Calculated properties

Compound; Case; Functional; Remark; Result
the aqueous cleavage of the Si-O bond of SiH3-OSiH3 (a cluster model of hydrogen silsesquioxane) by H3PO4; 3 further explicit waters, etchant at 1 mol/L, direct path with no adduct; PBE0-D3(BJ)/SMD//B3LYP-D4; "this method missed its lab check; a lower path may exist"; "ΔG‡ at 25 °C (maximum rise in G from the reactants or any prior minimum) 55.7 kJ mol⁻¹; log10(k_Eyring/s⁻¹) per bond at 25 °C with 1 mol/L etchant 3.0"
SiH(GeH3)2-GeH3 + H2O2 reaction in water (Si–Ge bond oxidation, cluster model of SiGe); one-step oxidation pathway at c_etchant = 1 M, model with 3 additional explicit H₂O; ωB97M-V/SMD//B3LYP-D4; "this method missed its lab check; ωB97M-V's barriers for Ge and SiGe are far above those from measured etch rates"; "ΔG‡ at 25 °C (maximum rise in G from the reactants or any prior minimum) 146.0 kJ mol⁻¹; log10(k_Eyring/s⁻¹) per bond at 25 °C with 1 mol/L etchant -12.8; Eyring log(k_2/M⁻¹ s⁻¹) per bond at 25 °C and infinite dilution -12.8"
the aqueous cleavage of the In-As bond of In(OH)2(H2O)-AsH2 (a cluster model of InAs) by OH⁻; 3 further explicit waters, etchant at 1 mol/L, an alternative to the lowest path found, hydrolysis; r2SCAN-D4/SMD//B3LYP-D4; "this method missed its lab check; the metal has fewer neighbors than in many solids, so may react far more easily than its film; the metal may hold too few waters; ωB97M-V's barriers on metals are below measured ones"; ΔG‡ at 25 °C (maximum rise in G from the reactants or any prior minimum) 103.2 kJ mol⁻¹
aqueous cleavage of the Si-Cl bond of Si(OSiH3)2(OH)-Cl (a cluster model of SiO2 with leftover Cl) by F⁻; associative pathway, 3 additional explicit waters, etchant concentration 1 mol/L; DLPNO-CCSD(T)/CBS//B3LYP-D4 plus ωB97M-V/SMD solvation; this method missed its lab check; "ΔG‡ at 25 °C (maximum rise in G from the reactants or any prior minimum) 32.2 kJ mol⁻¹; log10(k_Eyring/s⁻¹) per bond at 25 °C with 1 mol/L etchant 7.2"
the aqueous oxidation of the Ge-H bond of Ge(SiH3)3-H (a cluster model of SiGe) by peracetic acid; 3 further explicit waters, etchant at 1 mol/L, one-step oxidation; r2SCAN-D4/SMD//B3LYP-D4; "this method missed its lab check; B3LYP-D4 and ωB97M-V disagree, so the saddle may be misplaced; ωB97M-V's barriers for Ge and SiGe are far above those from measured etch rates"; "ΔG‡ at 25 °C (maximum rise in G from the reactants or any prior minimum) 65.3 kJ mol⁻¹; log10(k_Eyring/s⁻¹) per bond at 25 °C with 1 mol/L etchant 1.3"
aqueous cleavage of the Hf-N bond of Hf(NH2)3-NHHf(NH2)3 (a cluster model of a nitrogen-rich nitride of Hf) by OH⁻; 3 extra explicit H2O, [etchant] = 1 M, hydrolysis pathway; LC-ωPBE-D3(BJ)/SMD//B3LYP-D4; "this method missed its lab check; the metal has fewer neighbors than in many solids, so may react far more easily than its film; the metal may hold too few waters; ωB97M-V's barriers on metals are below measured ones; forms with a further bridge, which can be much lower, were left out"; "ΔG‡ at 25 °C (maximum rise in G from the reactants or any prior minimum) 54.5 kJ mol⁻¹; log10(k_Eyring/s⁻¹) per bond at 25 °C with 1 mol/L etchant 3.2"
cleavage of the Y–O bond by H2O2 (O–O bond retained) in water for the Y(OH)2(H2O)-OY(OH)2(H2O) cluster model of Y2O3; 3 additional explicit waters, etchant concentration 1 mol L⁻¹, via initial coordination of the entering ligand to the metal, not the lowest route located; ωB97M-V/SMD//B3LYP-D4; "this method missed its lab check; the metal has fewer neighbors than in many solids, so may react far more easily than its film; the metal may hold too few waters; ωB97M-V's barriers on metals are below measured ones; forms with a further bridge, which can be much lower, were left out"; ΔG‡ at 25 °C (maximum rise in G from the reactants or any prior minimum) 55.4 kJ mol⁻¹
the aqueous cleavage of the Si-C bond of SiF-CH2 at a corner of the cage Si4(CH2)6, whose other corners bear H (a cluster model of SiC) by water; 3 further explicit waters, in pure water, an alternative to the lowest path found, associative path; ωB97M-V/SMD//B3LYP-D4; this method missed its lab check; ΔG‡ at 25 °C (maximum rise in G from the reactants or any prior minimum) 198.7 kJ mol⁻¹
aqueous-phase attack of the HF2⁻ ion that cleaves the Si–N bond of Si(NH2)(OH)2-NH2 (a cluster representing silicon nitride); 3 added explicit waters, c(etchant) = 1 mol/L, associative path instead of the lowest path located; LC-ωPBE-D3(BJ)/SMD//B3LYP-D4; "this method missed its lab check; ωB97M-V's Si-N barriers are far below those from measured etch rates"; ΔG‡ at 25 °C (maximum rise in G from the reactants or any prior minimum) 45.7 kJ mol⁻¹
the aqueous cleavage of the Ge-O bond of Ge(OH)2F-OGe(OH)3 (a cluster model of GeO2) by F⁻; 3 further explicit waters, etchant at 1 mol/L, associative path; r2SCAN-D4/SMD//B3LYP-D4; this method missed its lab check; "ΔG‡ at 25 °C (maximum rise in G from the reactants or any prior minimum) 40.5 kJ mol⁻¹; log10(k_Eyring/s⁻¹) per bond at 25 °C with 1 mol/L etchant 5.7"
GaCl2(H2O)-PH2 + H2O2 reaction in water (Ga–P bond oxidation, cluster model of GaP); 3 additional explicit water molecules, 1 M etchant, stepwise oxidation, alternative to the lowest pathway found; ωB97M-V/C-PCM//B3LYP-D4; "this method missed its lab check; probably too high, as this functional overestimates saddles with a long O-O bond; the metal has fewer neighbors than in many solids, so may react far more easily than its film; the metal may hold too few waters; ωB97M-V's barriers on metals are below measured ones"; ΔG‡ at 25 °C (maximum rise in G from the reactants or any prior minimum) 106.1 kJ mol⁻¹
aqueous cleavage of the Sn-O bond of Sn(CH3)(OH)2-OSn(OH)2CH3 (a cluster model of a tin-oxo resist) by HO2⁻ (keeping its O-O bond); 1 M etchant, 3 more waters treated explicitly, bond from the metal to the incoming group forms first; ωB97M-V/SMD//B3LYP-D4; "this method missed its lab check; rough, as its top isn't a saddle; the metal has fewer neighbors than in many solids, so may react far more easily than its film; the metal may hold too few waters; ωB97M-V's barriers on metals are below measured ones; forms with a further bridge, which can be much lower, were left out"; "ΔG‡ at 25 °C (maximum rise in G from the reactants or any prior minimum) 37.1 kJ mol⁻¹; log10(k_Eyring/s⁻¹) per bond at 25 °C with 1 mol/L etchant 6.3"
the aqueous cleavage of the Zr-O bond of ZrF3-OZr(OH)3 (a cluster model of ZrO2) by HF2⁻; 3 further explicit waters, etchant at 1 mol/L, a path on which the metal first binds the new group; PBE0-D3(BJ)/SMD//B3LYP-D4; "this method missed its lab check; the metal has fewer neighbors than in many solids, so may react far more easily than its film; the metal may hold too few waters; ωB97M-V's barriers on metals are below measured ones; forms with a further bridge, which can be much lower, were left out"; "ΔG‡ at 25 °C (maximum rise in G from the reactants or any prior minimum) 50.4 kJ mol⁻¹; log10(k_Eyring/s⁻¹) per bond at 25 °C with 1 mol/L etchant 4.0"
aqueous-phase acidic hydrolysis of the silicon–nitrogen bond by H3O⁺ in silicon nitride modeled as the Si(NH2)3-NHSi(NH2)3 cluster; etchant conc. 1 M, 3 added explicit waters, 2nd alternate to the lowest path located, associative type; ωB97M-V/C-PCM//B3LYP-D4; "this method missed its lab check; ωB97M-V's Si-N barriers are far below those from measured etch rates"; ΔG‡ at 25 °C (maximum rise in G from the reactants or any prior minimum) 70.7 kJ mol⁻¹
aqueous cleavage of the Al-N bond of [Al(OH)3-NH2]⁻ (a cluster model of AlN in an alkali) by acid hydrolysis with H3O⁺; 3 extra explicit H2O, [etchant] = 1 M, hydrolysis pathway; ωB97M-V/C-PCM//B3LYP-D4; "this method missed its lab check; the metal has fewer neighbors than in many solids, so may react far more easily than its film; the metal may hold too few waters; ωB97M-V's barriers on metals are below measured ones"; "ΔG‡ at 25 °C (maximum rise in G from the reactants or any prior minimum) 24.6 kJ mol⁻¹; log10(k_Eyring/s⁻¹) per bond at 25 °C with 1 mol/L etchant 8.5"
aqueous oxidation of the Si-Si bond of SiF2-Si on an edge of a ten-atom cage cut from silicon and capped with H, as on a (100) face (a cluster model of silicon) by peracetic acid; 1 M etchant, +3 explicit H2O, multi-step oxidation; PBE0-D3(BJ)/SMD//B3LYP-D4; this method missed its lab check; "ΔG‡ at 25 °C (maximum rise in G from the reactants or any prior minimum) 45.8 kJ mol⁻¹; log10(k_Eyring/s⁻¹) per bond at 25 °C with 1 mol/L etchant 4.8"
aqueous-phase reaction of F⁻ with Ge(SiH3)F2-H (SiGe cluster model) that breaks the Ge-H bond; associative pathway, 3 additional explicit waters, etchant concentration 1 mol/L; ωB97M-V/SMD//B3LYP-D4; "this method missed its lab check; ωB97M-V's barriers for Ge and SiGe are far above those from measured etch rates"; "ΔG‡ at 25 °C (maximum rise in G from the reactants or any prior minimum) 138.2 kJ mol⁻¹; log10(k_Eyring/s⁻¹) per bond at 25 °C with 1 mol/L etchant -11.4; Eyring log(k_2/M⁻¹ s⁻¹) per bond at 25 °C and infinite dilution -11.4"
rupture of the Si–N linkage of Si(NHSiH3)2(OH)–NHSiH3 (a molecular model of silicon nitride) on reaction with the F⁻ ion in water; associative pathway, 3 additional explicit waters, etchant concentration 1 mol/L; ωB97M-V/SMD//B3LYP-D4; "this method missed its lab check; ωB97M-V's Si-N barriers are far below those from measured etch rates"; "ΔG‡ at 25 °C (maximum rise in G from the reactants or any prior minimum) 65.1 kJ mol⁻¹; log10(k_Eyring/s⁻¹) per bond at 25 °C with 1 mol/L etchant 1.4; Eyring log(k_2/M⁻¹ s⁻¹) per bond at 25 °C and infinite dilution 1.4"
aqueous oxidation of the Si-B bond of SiH2(OH)-BH3⁻ (a cluster model of boron-doped silicon) by H2O2; one-step oxidation pathway at c_etchant = 1 M, model with 3 additional explicit H₂O; PBE0-D3(BJ)/SMD//B3LYP-D4; "this method missed its lab check; B3LYP-D4 and ωB97M-V disagree, so the saddle may be misplaced"; "ΔG‡ at 25 °C (maximum rise in G from the reactants or any prior minimum) 119.5 kJ mol⁻¹; log10(k_Eyring/s⁻¹) per bond at 25 °C with 1 mol/L etchant -8.1"
aqueous cleavage of the In-O bond of In(OH)2(H2O)-OSn(OH)3 (a cluster model of an oxide of In, Ga, Zn or Sn, such as IGZO or ITO) by HF2⁻; 1 M etchant, 3 more waters treated explicitly, bond from the metal to the incoming group forms first; ωB97M-V/C-PCM//B3LYP-D4; "this method missed its lab check; rough, as its top isn't a saddle; the metal has fewer neighbors than in many solids, so may react far more easily than its film; the metal may hold too few waters; ωB97M-V's barriers on metals are below measured ones; forms with a further bridge, which can be much lower, were left out"; "ΔG‡ at 25 °C (maximum rise in G from the reactants or any prior minimum) 37.3 kJ mol⁻¹; log10(k_Eyring/s⁻¹) per bond at 25 °C with 1 mol/L etchant 6.3"
Si-N bond scission by aqueous H3PO4 in SiF3-NH2 (a model cluster for Si3N4); 3 added explicit waters, c(etchant) = 1 mol/L, associative path instead of the lowest path located; PBE0-D3(BJ)/SMD//B3LYP-D4; "this method missed its lab check; rough, as a constrained structure stands in for a saddle; ωB97M-V's Si-N barriers are far below those from measured etch rates"; ΔG‡ at 25 °C (maximum rise in G from the reactants or any prior minimum) 76.2 kJ mol⁻¹
aqueous-phase attack of the HF2⁻ ion that cleaves the Si–N bond of SiF3-NHSi(OH)3 (a cluster representing silicon nitride); associative pathway, 3 additional explicit waters, etchant concentration 1 mol/L; LC-ωPBE-D3(BJ)/SMD//B3LYP-D4; "this method missed its lab check; ωB97M-V's Si-N barriers are far below those from measured etch rates"; "ΔG‡ at 25 °C (maximum rise in G from the reactants or any prior minimum) 28.1 kJ mol⁻¹; log10(k_Eyring/s⁻¹) per bond at 25 °C with 1 mol/L etchant 7.9"
GeH(GeH3)2-SiH3 + H2O2 reaction in water (Ge–Si bond oxidation, cluster model of SiGe); 1 M etchant, +3 explicit H2O, multi-step oxidation; ωB97M-V/SMD//B3LYP-D4; "this method missed its lab check; ωB97M-V's barriers for Ge and SiGe are far above those from measured etch rates"; "ΔG‡ at 25 °C (maximum rise in G from the reactants or any prior minimum) 131.6 kJ mol⁻¹; log10(k_Eyring/s⁻¹) per bond at 25 °C with 1 mol/L etchant -10.3; Eyring log(k_2/M⁻¹ s⁻¹) per bond at 25 °C and infinite dilution -10.3"
Si–O scission (cluster: Si(CH3)3-OSiH3, model for: low-k OSG, etchant: aq. H2PO4⁻); 3 extra explicit H2O, [etchant] = 1 M, direct route, no adduct; PBE0-D3(BJ)/SMD//B3LYP-D4; this method missed its lab check; "ΔG‡ at 25 °C (maximum rise in G from the reactants or any prior minimum) 119.5 kJ mol⁻¹; log10(k_Eyring/s⁻¹) per bond at 25 °C with 1 mol/L etchant -8.1"